Simulation summary

At the HSE06 (relaxed in HSE06) level, oxygen vacancy in 4:2:3 amorphous In-Ga-Zn oxide (In:Ga:Zn cation ratio) (Fermi level at the conduction band minimum (CBM), statistics over 20 possible electron trap sites) (remark: a learned potential made the glass; not checked against measurements) shows a percentage of sites with q = +2 as the lowest-energy charge state of 65 % and a percentage of sites with q = 0 as the lowest-energy charge state of 35 %.
At the HSE06 (relaxed in HSE06) level, an O vacancy holding two H in amorphous In-Ga oxide (In:Ga = 2:1) (7 sampled sites that can trap electrons, Fermi level at the conduction band minimum) (remark: a learned potential made the glass; not checked against measurements) shows a percentage of sites with q = +2 as the lowest-energy charge state of 100 %.
According to DFT (r2SCAN), oxygen vacancy in 3:1:1 amorphous In-Ga-Zn oxide (In:Ga:Zn cation ratio) (Fermi level at the conduction band minimum (CBM), statistics over 31 possible electron trap sites) (remark: a learned potential made the glass; not checked against measurements) has a percentage of sites with q = +2 as the lowest-energy charge state of 97 % and a percentage of sites with q = 0 as the lowest-energy charge state of 3 %.
According to DFT (r2SCAN), an O vacancy occupied by two H in amorphous In-Ga oxide with In:Ga = 1:5 (Fermi level at the conduction band minimum (CBM), statistics over 8 possible electron trap sites) (remark: a learned potential made the glass; not checked against measurements) has a percentage of sites with q = +2 as the lowest-energy charge state of 75 % and a percentage of sites with q = 0 as the lowest-energy charge state of 25 %.
According to hybrid DFT (HSE06), an O vacancy occupied by two H in amorphous In-Zn oxide with In:Zn = 1:3 (Fermi level at the conduction band minimum (CBM), statistics over 7 possible electron trap sites) (remark: a learned potential made the glass; not checked against measurements) has a percentage of sites with q = +2 as the lowest-energy charge state of 100 %.
At the DD-PBE0 level, an O vacancy holding two H in amorphous In-Zn oxide (In:Zn = 1:2) (7 sampled sites that can trap electrons, Fermi level at the conduction band minimum) (remark: a learned potential made the glass; not checked against measurements) shows a percentage of sites with q = +2 as the lowest-energy charge state of 100 %.
According to DFT (r2SCAN), an O vacancy occupied by two H in amorphous Ga-Zn oxide with Ga:Zn = 1:1 (Fermi level at the conduction band minimum (CBM), statistics over 8 possible electron trap sites) (remark: a learned potential made the glass; not checked against measurements) has a percentage of sites with q = +2 as the lowest-energy charge state of 62 % and a percentage of sites with q = 0 as the lowest-energy charge state of 38 %.
At the HSE06 (relaxed in HSE06) level, oxygen vacancy in 10:1:1 amorphous In-Ga-Zn oxide (In:Ga:Zn cation ratio) (Fermi level at the conduction band minimum (CBM), statistics over 22 possible electron trap sites) (remark: a learned potential made the glass; not checked against measurements) shows a percentage of sites with q = +2 as the lowest-energy charge state of 86 % and a percentage of sites with q = 0 as the lowest-energy charge state of 14 %.
According to HSE06 (relaxed in HSE06), oxygen vacancy (V_O) in amorphous InGaZnO$_{4}$ quenched at 3 K/ps (Fermi level at the conduction band minimum (CBM), statistics over 30 possible electron trap sites) (remark: a learned potential made the glass; not checked against measurements) has a percentage of sites with q = +2 as the lowest-energy charge state of 60 % and a percentage of sites with q = 0 as the lowest-energy charge state of 40 %.
According to DFT (r2SCAN), an O vacancy occupied by two H in amorphous Ga-Zn oxide with Ga:Zn = 1:5 (Fermi level at the conduction band minimum (CBM), statistics over 7 possible electron trap sites) (remark: a learned potential made the glass; not checked against measurements) has a percentage of sites with q = +2 as the lowest-energy charge state of 71 % and a percentage of sites with q = 0 as the lowest-energy charge state of 29 %.
At the DD-PBE0 level, an O vacancy in amorphous In-Zn oxide (In:Zn = 2:1) (23 sampled sites that can trap electrons, Fermi level at the conduction band minimum) (remark: a learned potential made the glass; not checked against measurements) shows a percentage of sites with q = +2 as the lowest-energy charge state of 65 % and a percentage of sites with q = 0 as the lowest-energy charge state of 35 %.